First-principles data

When the band of the C-C stretch of CH bonded to two C and Ru (the lower in wavenumber of 2 such; one mode per cell) at the reacting site before the step O-Ru(C5H5)* + HCOOH → O-Ru(O2CH)* + CpH (earlier: RuCp2 binds at O-H and loses Cp as CpH) on (101) surface of α-cristobalite SiO2 with 4.9 Q³ silanols/nm² (cell covering 1.6 square nanometres) is calculated with PBEsol, the mean bond distance of the stretching bonds is 1.440 angstrom. When Fe in solid solution in titanium diboride (space group P6/mmm) (Δμ_i ≤ 0 and vacancy E_f ≥ 0 as the only bounds on the rich limits, no limits from other compounds) is calculated with PBEsol on r2SCAN geometries (remark: not checked against measurements; may not be converged with the cell's size; this route is in doubt), the Q_int (equilibrium, Ti-rich, from the most stable site) is 4.50 eV and the Q_int (equilibrium, B-rich, from the most stable site) is 7.28 eV. We ran r2SCAN-D4/SMD//B3LYP-D4 on Ge–Si bond scission in aqueous Ge(SiH3)2(OH)-SiH3, a molecular model of SiGe, by H2O with the aid of NH3 (3 additional explicit water molecules, 1 M etchant, associative mechanism) (remark: this method missed its lab check; no saddle was found, so a constrained structure stands in for it) and found that its ΔG‡(TS2) with respect to the separated reactants for Ge–Si bond scission at 25 °C is 114.3 kJ/mol. We ran RPBE//rev-vdW-DF2 on the surface reaction MoO2I2_ads → MoOI2_ads + O_ads on Mo(321) with 16.2 × 10¹⁴ cm⁻² of preadsorbed B (1.11 nm² of surface per periodic cell) (remark: the saddle has no imaginary mode on a rigid slab; the surface itself rearranges; the search may have missed a lower arrangement of the layer) and found that its E_TS relative to the gas-phase reactant is -0.79 eV and its ΔΔE_TS (covered − clean, each vs. gas phase) is 3.93 eV. We ran r2SCAN on the Fe–In complex (Fe_Ga–In_Ga) in wurtzite gallium(III) nitride (μ_tot(q = +1) = 4 μB, μ_tot(q = 0) = 5 μB) (remark: such energies were too low in their lab check) and found that its vertical PL energy, conduction band electron captured by the defect at q = +1 is 1.88 eV and its vertical photoionisation energy for hole release from charge state +1 is 0.48 eV. When the Sr–Ta complex (Sr_Hf–Ta_Hf) in m-hafnium dioxide (charge -2, spin 1/2, about C1 symmetry, nucleus: Hf with 7 O at 2.04 to 2.25 Å, 3.54 Å from the atom with the most spin) is calculated with PBEsol on HSE06 geometries (remark: hardly checked against measurements for such a metal; the isotropic part lacks core polarization), the Hf-177 isotropic HFCC is 4.82 MHz and the dipolar ¹⁷⁷Hf hyperfine coupling constant T (A∥ = a_iso + 2T) is -0.25 MHz. We ran r2SCAN + transition-state theory on interstitial H in a-InGaZnO4 at a reduced density of 5.53 g/cm³ (168-atom supercell, sample 8) (remark: a learned potential made the glass; not checked against measurements) and found that its H/D isotope effect on diffusivity (D_H/D_D) at 100 °C is 3.0. When an In atom (with a share of the trapped electrons; neighbours O at 2.07, 2.17, 2.20 and 2.27 Å; nearest metal In at 2.79 Å; 2.82 Å from the defect) at interstitial H (charge -1; as a hydroxyl; nearest metals Ga at 2.4 Å, In at 2.8 Å, In at 3.0 Å, In at 3.2 Å and Ga at 3.2 Å) in amorphous multicomponent oxide with In, Ga and Zn cations in a mole ratio of 3:2:1 is calculated with r2SCAN (remark: a learned potential made the glass; it may ionize in a larger cell; metals trap two of the electrons, and in HSE06 such forms are almost never as stable as charge +1; includes a lasting rearrangement of the glass), the change in s-orbital occupation in the atomic sphere relative to the same atom in the defect-free structure is 0.14. We ran G0W0@ωB97X-D3(BJ)//ωB97X-D3(BJ) on gaseous Mg(SH)2 (name: bis(sulfanyl)magnesium) (remark: not checked against measurements) and found that its vertical ionization energy from occupied level 2 (counted from the HOMO, degenerate levels as one) is 10.4 eV, its vertical ionization energy from occupied level 3 (counted from the HOMO, degenerate levels as one) is 11.3 eV, its vertical ionization energy from occupied level 4 (counted from the HOMO, degenerate levels as one) is 13.8 eV and its vertical ionization energy from occupied level 5 (counted from the HOMO, degenerate levels as one) is 21.8 eV. We ran LC-ωPBE-D3(BJ)/SMD//B3LYP-D4 on the H3O⁺-assisted cleavage of the Si–N bond of SiF3-N(SiH3)2 (a Si3N4 model cluster) by H3PO4 in water (with 3 extra water molecules treated explicitly, 1 mol L⁻¹ preassembled etchant, via an associative pathway) (remark: this method missed its lab check; the change with temperature is unreliable; ωB97M-V's Si-N barriers are far below those from measured etch rates) and found that its log10 of the reaction rate per bond in 1/s from the Eyring equation at 80 °C with the preassociated etchant complex at 1 M is 5.1 and its log10 of the reaction rate per bond in 1/s from the Eyring equation at 160 °C with the preassociated etchant complex at 1 M is 4.5. We ran ωB97X-D3(BJ) on gaseous Pt(OH)(dmap)⁺ (doublet, cation of: (1-dimethylamino-2-propoxo)(hydroxo)platinum) and found that its net Hirshfeld charge on the Pt atom is 0.65 e, its sum of Hirshfeld atomic charges over the OH ligand is -0.16 e, its Hirshfeld charge on the 1-dimethylamino-2-propoxo ligand is 0.51 e, its spin population (Hirshfeld) of the platinum atom is 0.50, its unpaired spin population on the hydroxyl ligand from Hirshfeld analysis is 0.21 and its Hirshfeld spin population on the 1-dimethylamino-2-propoxo ligand is 0.29. When the reaction CFO* → CO* + F* on Pt(111) is calculated with rev-vdW-DF2, the stretched C-F bond length in the TS geometry (bond breaking) is 1.70 angstrom, the ν‡ (magnitude of the imaginary frequency, fixed slab) is 249 1/cm, the total net Bader charge of the adsorbed species in the TS geometry is -0.38 e and the ΔE_ZPE‡ for the forward reaction is -0.04 eV. When an O atom (bonded to 3 In and 1 Ga; 3.21 Å from the defect) at interstitial H (charge +1; as a hydroxyl; nearest metals In at 2.5 Å, In at 2.6 Å, In at 2.8 Å, Ga at 2.8 Å and In at 3.1 Å) in amorphous oxide of In and Ga in the atomic ratio 2:1 is calculated with r2SCAN (remark: not checked against measurements; a learned potential made the glass; without the cell's charged background, about 0.2 eV higher per unit of positive charge; with the core hole its sign may differ), the ΔE_B(O 1s, initial state) with respect to the pristine-film O average is 0.10 eV and the initial-state O 1s core-level binding energy shift relative to the same atom in the defect-free structure is 0.14 eV. When the reaction Hf(CH3O)(MeCp)2* → Hf(CH3O)(MeCp)* + (MeCp)* on Hf/N-terminated HfN(100) is calculated with optB88-vdW//rev-vdW-DF2 (remark: this method puts whole depositions too far uphill), the reaction energy E_rxn, non-interacting separate adsorbates is -0.59 eV. When the gas-phase dissociative electron attachment e⁻ + AsMe2(OSiMe3) → AsMe2 + OSiMe3⁻ is calculated with PBE0-D3(BJ)//ωB97X-D3(BJ) (remark: not checked against measurements), the thermodynamic threshold (T = 0 K) is 0.87 eV. We ran HSE06 ΔSCF on an O atom (bonded to 2 Al at 1.71 to 2.11 Å and 1 Ga at 1.85 Å; 1.5 Å from the defect's centre; 0.9 Å into the amorphous Al2O3 from the interface) at an O vacancy (charge +2; at the interface) in a stack of Al2O3 on In0.5Ga0.5As(001) (cation-term.) (remark: atoms' shifts narrowly missed their lab check; one small model of the interface; the alloy is an ordered stand-in) and found that its ΔE_B(O 1s) relative to the same atom in the defect-free system is 0.66 eV. When the reaction O-H* + Ga(NMe2)3 → O-Ga(NMe2)2* + HNMe2 (first ligand exchange) on α-Al2O3(0001) hydroxylated to 15.3 bridging OH/nm² (calculated in a cell of 1.37 square nanometers) is calculated with r2SCAN+rVV10 (remark: charges from the smooth valence density), the Bader atomic charge on the reacting H centre at the saddle point is 0.57 e, the Bader atomic charge on the reacting Ga centre at the saddle point is 1.78 e and the Bader atomic charge on the reacting N centre at the saddle point is -1.26 e. We ran HSE06 on r2SCAN geometries on an O atom (bonded to 2 In and 2 Zn; 3.50 Å from the defect) at an O vacancy holding two H (charge +2; as one H on metal and a hydroxyl; the missing O was bonded to 1 In and 2 Zn; nearest metals Zn at 1.7 Å, In at 2.1 Å, Zn at 2.5 Å, In at 3.4 Å and In at 3.5 Å) in amorphous In-Zn oxide (In:Zn = 2:1) (remark: such values missed their lab check; a learned potential made the glass) and found that its ¹⁷O NMR quadrupolar coupling parameter C_Q is -3.29 MHz. We ran r2SCAN+rVV10 on a 6-atom Ta cluster on bare RuAl(110) (unreacted with the surface) (remark: this method missed its lab check; the slab's magnetism may be an artefact) and found that its energy of the heaped or upright form relative to the flat-lying form is 0.60 eV. We ran r2SCAN+rVV10//rev-vdW-DF2 on the reaction NbCl5* + Si* → NbCl4* + SiCl* on Si-terminated NbSi2(10-12) precovered with 13.7 Si per nm² (1.53 nm² cell) (remark: the same calculation in rev-vdW-DF2 missed its lab check on clean surfaces' barriers; a ligand has nearly left the adsorbed molecule; the surface itself rearranges; the layer has a lower arrangement that the search missed) and found that its activation barrier from reactants adsorbed at infinite separation is 0.96 eV. We ran ωB97M-V/SMD//B3LYP-D4 on the reaction intermediate of HF attack, with H3O⁺, on the Ga-N bond of the GaN model cluster Ga(OH)2(H2O)-NHGa(OH)2(H2O) in water (3 further explicit waters, etchant at 1 mol/L, its parts already together, a path on which the metal first binds the new group; at this point: with the bond whole and a new group other than water on the metal) and found that its Wiberg bond index (WBI) for the Ga-N bond to the departing group is 0.50 and its bond order (Wiberg) of the new Ga–F linkage is 0.53. We ran LAK on r2SCAN geometries on an O atom (bonded to 3 Ga; 3.97 Å from the defect) (the higher in coupling of 2 such) at an O vacancy holding one H (charge -1; as H on metal; the missing O was bonded to 3 Ga; nearest metals Ga at 1.7 Å, Ga at 1.9 Å, Ga at 2.1 Å, Ga at 3.1 Å and Ga at 3.3 Å) in amorphous Ga2O3 (a-Ga2O3) (remark: such values missed their lab check; a learned potential made the glass; metals trap two of the electrons; includes a lasting rearrangement of the glass) and found that its ¹⁷O NMR quadrupolar coupling parameter C_Q is 5.34 MHz. We ran PBEsol on randomly placed Zr atoms on Ti sites in TiSi2 (space group Fddd) (6.2 per 100 lattice sites, or 19% of the Ti sites) and found that its typical nearest-neighbour Zr–Zr separation is 4.25 angstrom, its typical separation of Zr from its nearest Ti neighbour is 3.19 angstrom, its typical separation of Zr from its nearest Si neighbour is 2.61 angstrom, its typical nearest-neighbour Ti–Ti separation is 3.20 angstrom, its typical separation of Ti from its nearest Si neighbour is 2.54 angstrom and its typical nearest-neighbour Si–Si separation is 2.52 angstrom. When the reactant complex of the gas-phase insertion ReCl5 + SiCl2 → Re(SiCl3)Cl4 (triplet) is calculated with ωB97X-D3(BJ), the S_rel (298 K, 1 bar, separated reactants as zero) is -166.3 J/(mol K), the additional inter-reactant Re–Cl bond distance is 2.46 angstrom, the Mayer bond index of the additional Re–Cl bond joining the two reactants is 0.57, the net Hirshfeld charge on the first reactant moiety is 0.02 e and the summed atomic spin populations Σρ_spin of the reactant 1 fragment is 1.95. We ran binary-encounter-Bethe (BEB) theory on G0W0 levels//ωB97X-D3(BJ) on gaseous Zn(NEtMe) (name: (ethylmethylamido)zinc) (remark: not checked against measurements) and found that its E(σ_max) for electron-impact ionization is 76 eV. When an O atom (neighbours Ga at 1.82 Å (which has 4 O), In at 2.06 Å (5 O), Zn at 2.11 Å (5 O)) in amorphous multicomponent oxide with In, Ga and Zn cations in a mole ratio of 4:2:3 (melt-quench model no. 6, without defects, 1 eV smearing, energy calibration from the experimental ZnO peak position) is calculated with LAK with a full core hole on r2SCAN geometries (remark: not checked against measurements; a learned potential made the glass), the cross section at the 1st of 4 maxima in the O K-edge NEXAFS spectrum is 0.82 Mb, the O K-edge XANES peak height (absolute cross section, 2nd of 4 peaks) is 0.78 Mb, the σ_peak (O K-edge XAS, peak 3 of 4) is 0.75 Mb and the photoabsorption cross-section σ at O K-edge peak 4 of 4 is 0.45 Mb. When O replacing Sb in gallium antimonide-I (charge +1, C3v symmetry, local vibrational mode: the 3rd highest of 3, in a phonon gap) is calculated with r2SCAN, the kinetic energy distribution (KED) fraction for the O atom in the defect is 0.13, the kinetic energy fraction of the mode localised on the largest contributor of the 3 Ga neighbours at 2.03 Å from the defect O is 0.09, the mode KE fraction on one Ga at 2.03 Å from defect O (2nd highest of 3 values) is 0.09 and the 3rd largest fractional contribution to the mode kinetic energy among the 3 Ga neighbors 2.03 Å away from the O of the defect is 0.09. We ran ωB97M-V/SMD//B3LYP-D4 on the reaction of H3PO4 with Si(OH)3–OSi(OSiH3)3 (model compound for SiO2) that cleaves the Si–O linkage in aqueous solution (3 additional explicit water molecules, 1 M etchant, associative mechanism) (remark: this method missed its lab check) and found that its electronic energy of the exit-channel complex relative to the separated-reactant asymptote is -42.4 kJ/mol. When the reaction Ge-H* + InMe3 → Ge-Me* + InHMe2 (ligand's swap with surface hydrogen) on Ge(100)-(2×1), with one H on each dimer atom (1.28 nm² cell) is calculated with transition-state theory on ωB97M-V//r2SCAN+rVV10 (remark: not checked against measurements), the log rate (base 10, s⁻¹ per free site) with the gas at 1 Torr as the initial state, at 100 °C is -13.0, the log rate (base 10, s⁻¹ per free site) with the gas at 1 Torr as the initial state, at 200 °C is -10.3, the log rate (base 10, s⁻¹ per free site) with the gas at 1 Torr as the initial state, at 300 °C is -8.5, the log rate (base 10, s⁻¹ per free site) with the gas at 1 Torr as the initial state, at 400 °C is -7.2, the log10 of the surface reaction rate constant in s⁻¹, starting from the adsorbed state, at 100 °C is -7.6 and the log10 of the surface reaction rate constant in s⁻¹, starting from the adsorbed state, at 200 °C is -3.4. When the reaction 6 W(s) + (CH3)2NNH2(g) → 2 W2N(s) + 2 WC(s) + 4 H2(g) is calculated with r2SCAN+rVV10//rev-vdW-DF2 (remark: not checked against measurements), the ΔE_elec of reaction is -1.81 eV, the free energy of reaction, ΔG_r, at 200 °C and a partial pressure of 1 bar for each gas is -4.17 eV, the free energy of reaction, ΔG_r, at 300 °C and a partial pressure of 1 bar for each gas is -4.48 eV and the free energy of reaction, ΔG_r, at 400 °C and a partial pressure of 1 bar for each gas is -4.78 eV. We ran HSE06 on polar orthorhombic (Pca21) Hf0.5Zr0.5O2 with Y on 9.38% of the cation sites and V on 9.38% of the cation sites (stress-free, one Hf13Zr13Y3V3O64 SQS, monodomain, 1 = long axis, 3 = polarization direction with fluorite as the nonpolar reference) (remark: not checked against measurements; the polar phase is strongly distorted) and found that its elastic tensor component C44 is 56 GPa, its elastic tensor component C55 is 17 GPa and its elastic tensor component C66 is 64 GPa. When the reaction HCl(g) → HCl(surface, split or whole) on 4H-SiC(000-1), with one H on each top C atom, after adsorbing 1.0 HCl per nm² (0.98 nm² cell) is calculated with RPBE//r2SCAN+rVV10 (remark: r2SCAN+rVV10 missed its lab check on metals; a rebuilt layer, which a real surface needn't reach; on the hexagonally stacked one of this polytype's two terraces), the mean ΔE_rxn from zero up to this coverage is -0.13 eV.